{"formula": "monoclinic CoAcKO4", "sg": "P21/m", "xc": "r²SCAN+U shifted to the HSE06 gap", "static refractive index n(0)": 1.82, "optical dielectric constant": 3.31, "index of refraction n for 589 nm light": 1.89, "Δn (long-wavelength limit)": 0.103, "birefringence Δn at 589 nm": 0.129, "reciprocal dispersive power": 13}
{"formula": "Rb2SrPuO4", "sg": "P2/m", "xc": "r2SCAN meta-GGA", "hole effective mass along a direction 7° from [10−1] [m₀]": 7.3, "hole effective mass along a direction 2° from [101] [m₀]": 48}
{"formula": "rhombohedral TaLi6KO6", "sg": "R-3m", "xc": "HSE06 hybrid DFT", "calculated smallest valence-to-conduction band separation at the same k-point [eV]": 6.34, "calculated Eg (with SOC) [eV]": 6.11, "calculated Eg^dir (with SOC) [eV]": 6.29}
{"formula": "TlBa2NpO6", "sg": "C2/m", "case": "237Np Mössbauer spectrum", "xc": "r2SCAN meta-GGA", "neptunium isomer shift referenced to NpAl2 [mm/s]": -82}